Calculations on LaRu$_2$Ga$_2$C (No. 123) with PET-OMAD-S (machine-learned potential) yield a volume of 15.6 Å³ per atom. With PBEsol, we obtain for Nb$_2$Ga (No. 139) a volume of 16.7 Å³ per atom.